Calculated properties

When a (001)-oriented surface of Hf2TiN3 [I4/mmm] is calculated with r2SCAN, the work function is 2.15 eV.
When Mg2Ru3O8 [C2/m] is calculated with r2SCAN, the shear modulus G is 50 GPa and the E is 135 GPa.
When BiAl2S4 [P4/nnc] is calculated with r²SCAN+rVV10, the enthalpy of formation is -1.03 eV/atom.
When a substitutional In impurity at the Cd site (In_Cd) in CdAlAsSe [R3m] is calculated with a hydrogen-like model (on r²SCAN+rVV10's band mass) (remark: a hydrogen-like estimate), the defect donor level below the conduction band edge is 0.02 eV and the deepest defect energy level (above the VBM or below the CBM, whichever is closer) is 0.02 eV.
When a (001)-oriented surface of Ho2MoC2 [P42/mnm] is calculated with learned potential, on a structure that it relaxed and DFT didn't, the OH adsorption energy from a machine learning potential (structure relaxed with that potential, not DFT) is -2.60 eV.
When an interstitial Ne atom (Ne_i) in 2H-aluminum nitride is calculated with r2SCAN, the single-atom neon binding energy in the host is -5.08 eV, the partial atomic volume of a single added Ne atom is 9.1 Å^3 and the change in total magnetic moment of the cell on adding one Ne atom is 0.00 μ_B.
When the (001) surface of LaRuSiN [P4/nmm] is calculated with r2SCAN, the work function is 2.33 eV.
When the (0001) surface of W2AlSi3 [P3112] is calculated with RPBE, the ΔE_ads of undissociated H2 at the RPBE level is -0.64 eV.
We ran r2SCAN on a neutral Mn-site vacancy (V_Mn) in Mn3Ir5 [Cmmm] and found that its change in total cell magnetization due to one vacancy is 3.41 μ_B.
When a (01-11)-oriented surface of Sc2In4O9 [P-3c1] is calculated with r²SCAN+U, the surface energy is 1.54 J/m2.
When Ba3Si6O9N4 [P3] is calculated with HSE06, the enthalpy of formation is -2.51 eV/atom.
We ran r2SCAN on a (12-35)-oriented surface of Ba2Hf7O16 [R-3] (remark: perhaps lowered by a distortion) and found that its surface energy is 1.13 J/m2.